MgBe2As2 in P-3m1, (11-20) surface, 11.3 Å film
functional: HSE06@PBE
electron affinity (EA): 3.5 eV

MoW2S6 in Cm, No. 8, 2D slab, layer count 2
functional: PBE
remark: doubtful
electron affinity (EA): 3.9 eV

rhombohedral AlLaO3 (11-20) in R-3c, No. 167, 10.7 Å thick film
functional: r²SCAN
electron affinity (EA): 2.2 eV

InTe, Te-site Sb (Sb_Te) in a sheet, 1/18 substitution
functional: PBEsol
electron affinity (EA): 5.0 eV

LiC in Immm, (010) surface, 16.9 Å film
functional: PBEsol+D3
electron affinity (EA): 3.5 eV

3R-MoS2 in R3m, sheet, 1 layer
functional: HSE06
remark: doubtful: the step to a band edge, which was taken from another method's bands, may not hold here
electron affinity (EA): 4.0 eV
experiment: MoS2 (P63/mmc): electron affinity = 4 eV

GeSc2Se2Te2 (100) in Imm2, No. 44, 8.5 Å thick film
functional: PBE
electron affinity (EA): 4.1 eV

BiSbSeTe2 in C2/m, No. 12, 2D slab, layer count 2
functional: PBE+D4
electron affinity (EA): 4.5 eV